| crystal | space group | case | method | remark | surface energy [J/m²] |
|---|---|---|---|---|---|
| MgV2O6 | P-1 | (120) surface | r2SCAN+U | perhaps lowered by a distortion | 0.67 |
| SnGe3 | P-4m2 | (103) surface | DFT (r2SCAN) | - | 0.87 |
| kesterite Cu2MgSnS4 | - | (213)-oriented surface | r2SCAN+rVV10 | may be polar | 0.72 |
| Hg5Te4S | P3m1 | (11-22)-oriented surface | r2SCAN+rVV10 | - | 0.24 |
| Ti5VC3 | C2/m | (021) surface | DFT (r2SCAN) | - | 2.74 |
| Y2AlGe2Si | Pnma | (001)-oriented surface | DFT (r2SCAN) | - | 0.97 |
| Rb3Tl3Bi2 | Cmcm | (011)-oriented surface | DFT (r2SCAN) | - | 0.16 |
| Au5Sn4Sb | R-3m | (0001)-oriented surface | DFT (r2SCAN) | - | 0.60 |
| BaLaCuTe3 | Pnma | (100) surface | DFT (r2SCAN) | - | 0.44 |
| YNi2Ga5 | Immm | (103)-oriented surface, spin polarization neglected | DFT (r2SCAN) | - | 1.09 |
| B32 NaTl | - | (100)-oriented surface | DFT (r2SCAN) | - | 0.39 |
| LuCoO3 perovskite | Pnma | (100)-oriented surface, spin polarization neglected | DFT (r2SCAN) | - | 1.92 |